First-principles data

We ran optB88-vdW//rev-vdW-DF2 on Mo((CH3)3CN)2(HN(CH3)2)N adsorbed on Mo/N-terminated β-Mo2N(001) (remark: the same calculation in rev-vdW-DF2 missed its lab check; the program warned about an electronic state) and found that its formation energy taking Mo(s), CH4(g), NH3(g) and H2(g) as the reference states is 4.12 eV. We ran r2SCAN+rVV10//rev-vdW-DF2 on Cu(P(CH3)3)Cp adsorbed on Al-terminated θ-CuAl2(001) (remark: the same calculation in rev-vdW-DF2 missed its lab check) and found that its formation energy (against Cu(P(CH3)3)Cp(g)) is -1.78 eV and its formation energy taking Cu(s), CH4(g), PH3(g) and H2(g) as the reference states is 6.79 eV. We ran HISS on a single sulfur vacancy close to the hBN/1L MoS2 heterointerface (1.5 Å into the monolayer MoS2 from interface 2, at a site bonded to 3 Mo, Fermi level at the VBM of monolayer MoS2, against orthorhombic S8) (remark: one site in one model; not converged with the cell's size; not checked against measurements) and found that its E^f (q = -2) is 6.57 eV. When a-InGaZnO (In:Ga:Zn = 4:1:1) with one O atom replaced by F (at an O site originally bonded to Ga at 1.85 Å, Ga at 1.87 Å, In at 2.13 Å, Fermi level at the conduction band minimum, against ½F2 and ½O2) is calculated with HSE06 (relaxed in HSE06) (remark: a learned potential made the glass; not checked against measurements; one site in one model), the defect formation energy E^f[X^q] for q = +1 is -0.77 eV. We ran HISS on a vacant O site near the interface of the HfO2/SiO2 stack on the (110) face of Si (3.5 Å into the amorphous HfO2 from interface 2, the first interface of SiO2 with HfO2, at a site bonded to 3 Hf, Fermi level at the VBM of Si, against O2 molecules) (remark: one site in one model; a nearby site is lower; a lower state of another sort isn't counted; not checked against measurements) and found that its E^f (q = 0) is 6.84 eV. When one H atom captured in an O vacancy in a-InGaZnO_x (In:Ga:Zn = 3:1:2) (mean over sites, Fermi level at the conduction band minimum, against ½O2 and ½H2) is calculated with HISS (remark: a learned potential made the glass; not checked against measurements), the defect formation energy E^f[X^q] for q = +1 is 3.33 eV. We ran optB88-vdW//rev-vdW-DF2 on SiClOC(CH3)(CHC(CH3)(O)) on the Si-terminated PtSi(011) surface (b < a < c) (remark: the same calculation in rev-vdW-DF2 missed its lab check) and found that its formation energy with respect to gaseous CH4, H2O, SiH4, HCl and H2 is 1.27 eV. When an N-vacancy defect near the interface of pseudomorphically strained Al0.25Ga0.75N on GaN(0001) (1.6 Å into the Al0.25Ga0.75N from interface 2, the N face, (000-1), of GaN against Al0.25Ga0.75N, at a site bonded to 1 Al + 3 Ga, Fermi level at the VBM of GaN, against N2 molecules) is calculated with hybrid DFT (HSE06) (remark: one site in one model; not checked against measurements), the E^f (q = +3) is 0.61 eV, the E^f (q = +2) is 1.10 eV, the E^f (q = +1) is 1.50 eV, the E^f (q = 0) is 4.62 eV and the E^f (q = -1) is 7.89 eV. When cyclic C(CH2CH3)(SiH)CHCHCHCH adsorbed on Si-terminated CoSi2(111) is calculated with RPBE//rev-vdW-DF2 (remark: the same calculation in rev-vdW-DF2 missed its lab check), the formation energy E_f with respect to gaseous CH4, SiH4 and H2 is 7.99 eV. When Ta(HN(CH3)2)(N(CH3)2)4(NH) adsorbed on N-terminated ε-TaN(10-11) is calculated with RPBE//rev-vdW-DF2 (remark: the same calculation in rev-vdW-DF2 missed its lab check), the formation energy taking Ta(s), CH4(g), NH3(g) and H2(g) as the reference states is 11.48 eV. We ran hybrid DFT (HSE06) on F on O's site in amorphous In-Ga-Zn oxide (In:Ga:Zn = 2:1:1) (at an O site originally bonded to Ga at 1.83 Å, Ga at 1.88 Å, In at 2.12 Å, Fermi level at the conduction band minimum, against ½F2 and ½O2) (remark: a learned potential made the glass; not checked against measurements; one site in one model) and found that its defect formation energy E^f[X^q] for q = +1 is -0.41 eV and its defect formation energy E^f[X^q] for q = -1 is 1.34 eV. We ran r2SCAN+rVV10//rev-vdW-DF2 on MoI2 on Mo(110) (remark: the same calculation in rev-vdW-DF2 missed its lab check; a bond is so stretched that an adsorbate may be little more than its pieces; some starts fell apart, so it may be short-lived) and found that its reaction energy of formation from solid molybdenum, gaseous HI and gaseous H2 is -4.34 eV.